Calculated properties

Boltzmann equation in r²SCAN gives OsSbS in P2$_1$/c, monoclinic a share of the lattice thermal conductivity that is tunnelling between modes at 300 K by the Boltzmann equation in r2SCAN of 0.0 % and a mean lattice thermal conductivity at 300 K by the Boltzmann equation in r2SCAN of 28.41 W/(m K).